Calculations on O migration along the fcc Ag Σ11 (113)[1-10] symmetric tilt GB with RPBE (remark: the same calculation in r2SCAN missed its lab check) yield a solute segregation energy from the preferred site in bulk silver (negative for binding) of -0.40 eV.